Simulation summary

r²SCAN gives Ag4F12K3 (Im-3) an absorption cross section per unit volume of a small sphere in water from 400 to 700 nm of 57 μm²/μm³ and an absorption cross section per unit volume of a small sphere in water from 700 to 1350 nm of 22 μm²/μm³.

r²SCAN gives MgPt4Zn8 (I4/mmm) an absorption cross section per unit volume of a small sphere in water from 400 to 700 nm of 27 μm²/μm³ and an absorption cross section per unit volume of a small sphere in water from 700 to 1350 nm of 4.4 μm²/μm³.

r²SCAN gives La2PdPtZn (P21/m) an absorption cross section per unit volume of a small sphere in water from 400 to 700 nm of 19 μm²/μm³ and an absorption cross section per unit volume of a small sphere in water from 700 to 1350 nm of 6.2 μm²/μm³.

r²SCAN predicts that HfTiRu (Amm2) has an absorption cross section per unit volume of a small sphere in water from 400 to 700 nm of 11 μm²/μm³ and an absorption cross section per unit volume of a small sphere in water from 700 to 1350 nm of 3.8 μm²/μm³.